DFT results

Calculations on trigonal V2Gd2O2Se3 [P3m1] with r2SCAN yield a magnetic moment of 0.00 μ_B/atom.

Calculations on triclinic WNb5Li6OF35 [P1] with r2SCAN+rVV10 yield a magnetic moment of 0.00 μ_B/atom.

With r2SCAN, we obtain for hexagonal IrW3C2 [P-6m2] a magnetic moment of 0.00 μ_B/atom.

With r2SCAN, we obtain for orthorhombic NiScSi2 [Cmcm] a magnetic moment of 0.00 μ_B/atom.

Calculations on YGa [Cmcm] with r2SCAN yield a magnetic moment of 0.13 μ_B/atom.

With r2SCAN, we obtain for monoclinic Zr8C3N2 [C2/m] a magnetic moment of 0.00 μ_B/atom.

Calculations on K2Zn21Se22 [Pm] with r2SCAN+rVV10 yield a magnetic moment of 0.00 μ_B/atom.

Calculations on rhombohedral Al3CoZr2 [R-3m] with r2SCAN yield a magnetic moment of 0.00 μ_B/atom.

With r2SCAN, we obtain for Ba32Y15CuO48F16 [Cm] a magnetic moment of 0.00 μ_B/atom.

With r2SCAN, we obtain for monoclinic WGaN3 [Cc] a magnetic moment of 0.00 μ_B/atom.

Calculations on Mn15O16 [Immm] with r2SCAN+U (remark: the magnetic order is undecided) yield a magnetic moment of 0.16 μ_B/atom.

Calculations on monoclinic Al3Cu6Sc2Y [C2/m] with r2SCAN yield a magnetic moment of 0.00 μ_B/atom.

Calculations on In2Se2S [R-3m] with r2SCAN+rVV10 yield a magnetic moment of 0.00 μ_B/atom.

With r2SCAN, we obtain for Ca15CdIn31AlO64 [R3m] a magnetic moment of 0.00 μ_B/atom.

With r2SCAN+D4, we obtain for GaGe2Si15Te2 [Cmc21] a magnetic moment of 0.00 μ_B/atom.

Calculations on hexagonal Al3Ho [P63/mmc] with r2SCAN (remark: 4f moments left out) yield a magnetic moment of 0.00 μ_B/atom.